Calculated properties

With ωB97M-V/C-PCM//B3LYP-D4, we obtain for the reaction of aqueous NH2O⁻ with Si(OSiH3)3-H (a cluster model of the native oxide on silicon) that breaks the Si-H bond (3 extra explicit H2O, [etchant] = 1 M, associative pathway) (remark: this method missed its lab check) a Gibbs energy barrier at 25 °C (largest rise from the reactants or any minimum reached first) of 56.4 kJ/mol and a log10 of the Eyring rate per bond in s⁻¹ (25 °C, 1 mol/L of etchant) of 2.9.
With r2SCAN+rVV10, we obtain for an adatom of Si on free-standing monolayer 2H-MoS2 (remark: not checked against measurements) a binding energy of the free neutral atom to the sheet (positive if bound) of 1.52 eV.
With r2SCAN + Boltzmann transport with a constant mean free path, we obtain for tetragonal barium palladium antimonide BaPd2Sb2 [I4/mmm, #139] (r2SCAN-relaxed structure) (remark: not checked against measurements; without dispersion, so weakly bound layers or chains may lie too far apart) a transverse orbital magnetoresistance Δρ/ρ (averaged over three axes, with field times mean free path at 100 T nm) of 0.77 %, a transverse orbital magnetoresistance Δρ/ρ (averaged over three axes, with field times mean free path at 1000 T nm) of 24 %, a longitudinal orbital magnetoresistance Δρ/ρ (averaged over three axes, with field times mean free path at 100 T nm) of 0.18 % and a longitudinal orbital magnetoresistance Δρ/ρ (averaged over three axes, with field times mean free path at 1000 T nm) of 7.2 %.
With rev-vdW-DF2//r2SCAN+rVV10, we obtain for the reaction H* + H* → H2(g) (recombinative desorption) at neighbouring atoms of two dimers in one row (Si-H and Si-H) on Si(001)-(2×1)-H surface with the in-plane lattice strained −1.5% from its unstrained value (2.29 nm² supercell) (remark: not checked against measurements) a reaction energy (to the separated products) of 2.26 eV, a reaction energy (to the adsorbed products, before desorption) of 2.18 eV and a desorption energy of the gaseous product of 0.09 eV.
Calculations on the reaction Ru(tmm)(CO)3 → Ru(tmm)(CO)2* + CO* (Ru(tmm)(CO)3 = tricarbonyl(trimethylenemethane)ruthenium) at a full inhibitor layer of (dimethylamino)trimethylsilane (bound by SiMe3(NMe2) → SiC5H14N* + ½ H2; 2.0 per nm²), less one molecule per cell, on bare molybdenum(110) (surface cell area 1.54 nm²) with r2SCAN+rVV10 (remark: not checked against measurements; from a constrained structure, not a true saddle) yield a transition-state energy (relative to the separated reactants) of -5.06 eV, an activation barrier (from the adsorbed state) of 0.56 eV and a shift of the transition-state energy by the inhibitor (inhibited less uninhibited surface, each at its best site) of 0.29 eV.
Calculations on a Ga dangling bond with two As and one O back-bond near the Al2O3/Ga-terminated GaAs(001) interface (0.5 Å into the GaAs from interface 2, the lower cation-terminated (001) face of GaAs against Al2O3, total charge +1, reaction: Ga-H + H on an anion → bare Ga + H2) with HISS (remark: one path at one site in one model; not checked against measurements) yield a forward barrier of 1.03 eV, a reverse barrier of 0.26 eV and a reaction energy (final less initial state) of 0.77 eV.
Calculations on A15 Mo3Ir (r2SCAN-relaxed structure) with HSE06 + Boltzmann transport with a constant mean free path (remark: the same calculation in r2SCAN missed its lab check; the lattice has imaginary phonons at 295 K in one or more functionals; the mean Hall coefficient's sign depends on the scattering that is assumed) yield an apparent carrier density from the size of the mean Hall coefficient at 295 K of 24.5 ×10²² cm⁻³ and a Hall mobility at 295 K per nm of mean free path of 0.242 cm²/(V s).
Calculations on B on Be's site in wurtzite BeO [P63mc] (charge -1, B relaxed off the site, no free-carrier scattering, 1e20 defects/cm³, averaged over directions) with PBEsol (partly with r2SCAN force constants) + T-matrix and Boltzmann transport (remark: the same calculation in r2SCAN missed its lab check on dopants that give free carriers; the defect's scattering is probably a little low) yield a lattice thermal conductivity at 200 K of 200 W/(m K), a lattice thermal conductivity at 400 K of 121 W/(m K) and a lattice thermal conductivity at 600 K of 89.3 W/(m K).